First-principles data

Ta at the Σ7 (21-30)[0001] symmetric tilt grain boundary in hcp Ru, 1.64 solute atoms per nm² / RPBE (remark: the same calculation in r2SCAN missed its lab check) / most negative segregation energy among the sites, from the most stable site in bulk Ru (negative = attractive): -0.97 eV